Nb incorporated on the Al sublattice in FeSi-type PdAl (substituted fraction x = 1/16) was studied in optB88-vdW (remark: doubtful: it includes the strain energy of another functional's geometry), where its substitution energy equals 1.63 eV.
Within PBEsol, Zr incorporated on the Ti sublattice in tetragonal HfTiN2O (space group I4mm) (substituted fraction x = 1/5) is found to have a substitution energy of -0.47 eV.
Ge incorporated on the Sb sublattice in tetragonal ScSbO4 (space group I41md) (substituted fraction x = 1/4) was studied in r2SCAN, where its substitution energy equals 1.87 eV.
Pt substituting for Mo (12-fold site) in Mo3B2 (space group P4/mbm) (1 in 18) was studied in PET-OMat-S (machine-learned potential), where its substitution energy equals 0.08 eV.
Within vdW-DF2, Ag incorporated on the Mg sublattice in tetragonal MgHgSi2P4 (space group I-4) (substituted fraction x = 1/8) (remark: doubtful: it includes the strain energy of another functional's geometry) is found to have a substitution energy of 2.53 eV.
Ru substituting for Ta (6-fold site) in TaN (space group P-62m) (1 in 18) was studied in r2SCAN, where its substitution energy equals 4.26 eV.
Within PBEsol, Zn incorporated on the Ni sublattice (next to 2 Co, 2 Mn, 6 Ni and 2 Pd) in tetragonal MnCoPd3Ni3 (space group P4mm) (substituted fraction x = 1/12) is found to have a substitution energy of -0.43 eV.
Lu substituting for Sr in SrCuO2 (space group Cmcm) (1 in 8) was studied in PBEsol, where its substitution energy equals -1.24 eV.
Ni incorporated on the Co sublattice in trigonal Hf3Co2Zn3 (space group P31m) (substituted fraction x = 1/6) was studied in MACE-MPA-0 (machine-learned potential), where its substitution energy equals -0.21 eV.
Within r2SCAN+D3(BJ), In incorporated on the Sr sublattice in tetragonal SrTiO3 (substituted fraction x = 1/8) (remark: doubtful: the cell's symmetry or starting geometry may have kept it from a lower structure) is found to have a substitution energy of 6.24 eV.
Rh incorporated on the Ir sublattice (site 2 of 3) in orthorhombic V3Ir5 (space group Amm2) (substituted fraction x = 1/20) was studied in r2SCAN, where its substitution energy equals 0.19 eV.
Na incorporated on the Ta sublattice in Ta2GaC MAX phase (substituted fraction x = 1/16) was studied in optB88-vdW (remark: doubtful: it includes the strain energy of another functional's geometry), where its substitution energy equals 2.20 eV.
N incorporated on the S sublattice in monoclinic Cu2GeSSe2 (space group Cm) (substituted fraction x = 1/6) was studied in optB88-vdW (remark: doubtful: it includes the strain energy of another functional's geometry), where its substitution energy equals 1.37 eV.
Within r2SCAN, Au incorporated on the Cu sublattice in rhombohedral PdCuF6 (space group R-3) (substituted fraction x = 1/4) (remark: doubtful) is found to have a substitution energy of 3.00 eV.
Within r2SCAN, Sn incorporated on the Sb sublattice in rhombohedral SrCa8Sb6 (space group R-3) (substituted fraction x = 1/12) (remark: doubtful: it relaxed to a cell whose proportions differ from the given one's by over 8%) is found to have a substitution energy of 2.08 eV.
Within PET-OMat-S (machine-learned potential), Li incorporated on the Zn sublattice in tetragonal Y5Zn2Bi (space group I4/mcm) (substituted fraction x = 1/8) is found to have a substitution energy of 1.22 eV.
Bi incorporated on the Sb sublattice in hexagonal Hf5CuSb3 (space group P63/mcm) (substituted fraction x = 1/12) was studied in BEEF-vdW (remark: doubtful: it includes the strain energy of another functional's geometry), where its substitution energy equals 1.06 eV.
Hg incorporated on the Al sublattice (site 2 of 6) in monoclinic GaAl6NP6 (space group Cm) (substituted fraction x = 1/18) was studied in r2SCAN+D3(BJ)-ATM+SOC (remark: doubtful), where its substitution energy equals 2.64 eV.
Sc incorporated on the Hf sublattice (8-fold site) in hexagonal Hf5Ir3 (space group P63/mcm) (substituted fraction x = 1/20) was studied in MACE-MPA-0 (machine-learned potential), where its substitution energy equals -0.09 eV.
Ge substituting for P (next to 4 Al) in In3Al3P2As4 (space group P3m1) (1 in 6) was studied in r2SCAN (remark: doubtful), where its substitution energy equals 2.00 eV.
Sr incorporated on the La sublattice in rhombohedral Ba2LaTaO6 (space group R-3) (substituted fraction x = 1/4) was studied in PBEsol, where its substitution energy equals 3.60 eV.
As incorporated on the Te sublattice (site 1 of 2) in orthorhombic Cd2Hg2SeTe3 (space group Pmm2) (substituted fraction x = 1/12) was studied in HSE06 (remark: doubtful: it includes the strain energy of another functional's geometry), where its substitution energy equals 1.50 eV.
A Li substitutional (6-fold site) in alpha-rhombohedral B (substituted fraction x = 1/48) was studied in LDA (remark: doubtful: it includes the strain energy of another functional's geometry), where its substitution energy equals 3.83 eV.
Within PBEsol, Ta incorporated on the Y sublattice in tetragonal YCo2Ga2 (space group I4/mmm) (substituted fraction x = 1/5) is found to have a substitution energy of 2.63 eV.
Sb substituting for Bi in LaCu2BiO2Se2 (space group P4mm) (1 in 4) was studied in LDA (remark: doubtful: it includes the strain energy of another functional's geometry), where its substitution energy equals 0.03 eV.
Al incorporated on the Ge sublattice in orthorhombic Ca2GeS4 (space group Ama2) (substituted fraction x = 1/4) was studied in HSE06 (remark: doubtful: it includes the strain energy of another functional's geometry), where its substitution energy equals 0.13 eV.
Within WC, Al incorporated on the Sn sublattice (next to 4 S and 2 Te) in monoclinic Sn3PtS6Te2 (space group Cm) (substituted fraction x = 1/12) (remark: doubtful: it includes the strain energy of another functional's geometry) is found to have a substitution energy of -1.17 eV.
Within r2SCAN+rVV10, Cu substituting for B in cubic BAs (space group F-43m) (1 in 27) (remark: doubtful) is found to have a substitution energy of 2.22 eV.
Within rVV10, As substituting for Te (next to 2 Sb and 1 Sc) in ScSbSe2Te (space group P1) (1 in 6) is found to have a substitution energy of 0.85 eV.
Cl incorporated on the Te sublattice (site 2 of 4) in triclinic Cd3STe2 (space group P1) (substituted fraction x = 1/8) was studied in MS-PBEl (remark: doubtful: it includes the strain energy of another functional's geometry), where its substitution energy equals 0.22 eV.
In incorporated on the Ge sublattice (site 4 of 5) in monoclinic SnGe9 (space group Cm) (substituted fraction x = 1/27) was studied in LDA (remark: doubtful: it includes the strain energy of another functional's geometry), where its substitution energy equals 0.46 eV.
Within HSE06, Fe incorporated on the Mn sublattice in monoclinic NaMnO4 (space group P21/c) (substituted fraction x = 1/4) is found to have a substitution energy of 2.34 eV.